optPBE-vdW run on CrRh7 (space group Fm-3m), neutral Cr vacancy, 32-atom cell, Rh-rich (remark: doubtful: it includes the strain energy of another functional's geometry) finished: E_form = 1.06 eV